Computed values

L12 FePt3 (space group Pm-3m, no. 221) by hybrid DFT (HSE06) (remark: not the ground state) => magnetic moment 1.33 μB per atom [experiment: FePt3 (disordered, Fm-3m): saturation moment per atom 1 μB (disordered by plastic deformation, 24.9 at.% Fe)]